Calculated properties

Crystal	Space group	Functional	Result	observed
NbTaAsP	Cm	r2SCAN	ρ 9.468 g cm⁻³; mean NN distance 2.557 angstrom; a 12.09 angstrom; b 3.377 angstrom; unit-cell parameter c 10.21 angstrom; lattice angle β of the conventional cell 106.5 °	-
KAg3H2N2	R3m	PBE	ρ 5.293 g cm⁻³; mean NN distance 1.654 angstrom; a 4.483 angstrom; unit-cell parameter c 21.23 angstrom; avg. NN distance (K) 2.241 angstrom; avg. NN distance (Ag) 2.289 angstrom	-
Pb₄Sr₃Ba	Cm	PBE	ρ 6.596 g cm⁻³; mean NN distance 3.346 angstrom; a 10.37 angstrom; b 9.475 angstrom; unit-cell parameter c 6.810 angstrom; lattice angle β of the conventional cell 112.3 °	-
ZrS2	Pnma	r2SCAN	ρ 4.738 g cm⁻³; mean NN distance 2.658 angstrom; a 6.834 angstrom; b 3.908 angstrom; unit-cell parameter c 8.155 angstrom; average distance from S to its 3 nearest neighbors 2.683 angstrom	ZrS2 (hexagonal, P-3m1): density 3.87 g/cm³
CdZn₃Mg₆O₁₀	Pm	PBE	ρ 5.013 g cm⁻³; mean NN distance 2.135 angstrom; a 5.312 angstrom; b 3.061 angstrom; unit-cell parameter c 12.65 angstrom; lattice angle β of the conventional cell 98.16 °	-
Ag₄Mg₃Li	Im3̄m	PBE	ρ 5.890 g cm⁻³; mean NN distance 2.861 angstrom; a 6.606 angstrom; average distance from Mg to its 8 nearest neighbors 2.861 angstrom; average distance from Li to its 8 nearest neighbors 2.861 angstrom	-
AgIn₂Li	P4/mmm	r2SCAN	ρ 7.164 g cm⁻³; mean NN distance 3.033 angstrom; average distance from Ag to its 12 nearest neighbors 3.045 angstrom; average distance from In to its 12 nearest neighbors 3.045 angstrom	-
In₂GaH₉	P3̄m1	PBE	ρ 3.247 g cm⁻³; a 5.293 angstrom; unit-cell parameter c 6.502 angstrom; average distance from In to its 6 nearest neighbors 1.919 angstrom	-
GeTiO₃	R3̄	PBEsol	ρ 4.011 g cm⁻³; mean NN distance 1.915 angstrom; a 4.980 angstrom; unit-cell parameter c 19.49 angstrom; average distance from Ge to its 6 nearest neighbors 2.690 angstrom	-
Ti₅Hf₃N₄	Amm2	PBEsol	ρ 8.722 g cm⁻³; mean NN distance 2.099 angstrom; a 6.185 angstrom; b 6.944 angstrom; unit-cell parameter c 7.365 angstrom; average distance from Hf to its 3 nearest neighbors 2.187 angstrom	-
SnInSc₆C₂	Fm3̄m	PBE	ρ 4.665 g cm⁻³; mean NN distance 2.460 angstrom; a 9.089 angstrom; average distance from Sn to its 12 nearest neighbors 3.213 angstrom; average distance from In to its 12 nearest neighbors 3.213 angstrom	-
Ti₃ScN₄	Pm3̄m	PBEsol	ρ 5.227 g cm⁻³; mean NN distance 2.134 angstrom; a 4.267 angstrom; average distance from Ti to its 6 nearest neighbors 2.134 angstrom; average distance from Sc to its 6 nearest neighbors 2.134 angstrom	-
Zn2SnSiN4	Pc	PBE	ρ 5.697 g cm⁻³; mean NN distance 1.873 angstrom; a 5.311 angstrom; b 5.602 angstrom; unit-cell parameter c 8.412 angstrom; lattice angle β of the conventional cell 129.0 °	-
Ga₂InAl₃As₆	P1	PBE	ρ 4.439 g cm⁻³; mean NN distance 2.490 angstrom; a 7.882 angstrom; b 8.197 angstrom; unit-cell parameter c 10.61 angstrom; average distance from In to its 4 nearest neighbors 2.637 angstrom	-
AuInCa₄N₂	Amm2	PBEsol	ρ 5.097 g cm⁻³; mean NN distance 2.464 angstrom; a 4.923 angstrom; b 3.480 angstrom; unit-cell parameter c 19.02 angstrom; average distance from Au to its 13 nearest neighbors 3.390 angstrom	-
SnSi₂O₆	C2	LDA	ρ 3.724 g cm⁻³; mean NN distance 1.654 angstrom; a 9.032 angstrom; b 4.767 angstrom; unit-cell parameter c 5.611 angstrom; lattice angle β of the conventional cell 90.60 °	-
In3GaTe4	I422	PBE	ρ 5.930 g cm⁻³; mean NN distance 3.040 angstrom; a 8.483 angstrom; unit-cell parameter c 7.196 angstrom; average distance from In to its 4 nearest neighbors 3.101 angstrom; average distance from Ga to its 4 nearest neighbors 3.582 angstrom	-
AlInB₄N₆	Cm	PBEsol	ρ 4.706 g cm⁻³; mean NN distance 1.636 angstrom; a 10.64 angstrom; b 2.762 angstrom; unit-cell parameter c 6.668 angstrom; lattice angle β of the conventional cell 104.3 °	-
GaAlFe₂F₁₀	C2/m	PBE	ρ 3.708 g cm⁻³; mean NN distance 1.868 angstrom; a 8.457 angstrom; b 6.353 angstrom; unit-cell parameter c 7.383 angstrom; lattice angle β of the conventional cell 115.9 °	-
NaKH₂	P4/mmm	PBEsol	ρ 1.457 g cm⁻³; mean NN distance 2.630 angstrom; average distance from Na to its 6 nearest neighbors 2.634 angstrom; average distance from K to its 6 nearest neighbors 2.634 angstrom	-
Nb₃TaLi₄O₁₂	R3	PBE	ρ 5.196 g cm⁻³; mean NN distance 1.932 angstrom; a 5.187 angstrom; unit-cell parameter c 27.96 angstrom; average distance from Ta to its 6 nearest neighbors 2.017 angstrom; average distance from Nb to its 6 nearest neighbors 2.015 angstrom	-
Ir₃Cu	Pm3̄m	PBEsol	ρ 19.54 g cm⁻³; mean NN distance 2.679 angstrom; a 3.789 angstrom; average distance from Ir to its 12 nearest neighbors 2.679 angstrom; average distance from Cu to its 12 nearest neighbors 2.679 angstrom	-
Sn₂Mn₆YGe₄	P6̄m2	PBE	ρ 7.687 g cm⁻³; mean NN distance 2.654 angstrom; a 5.261 angstrom; unit-cell parameter c 8.531 angstrom; average distance from Sn to its 6 nearest neighbors 2.618 angstrom; average distance from Ge to its 6 nearest neighbors 2.677 angstrom	-
GeWO5	Cm	PBEsol	ρ 6.877 g cm⁻³; mean NN distance 1.839 angstrom; a 12.23 angstrom; b 6.998 angstrom; unit-cell parameter c 6.769 angstrom; lattice angle β of the conventional cell 122.7 °	-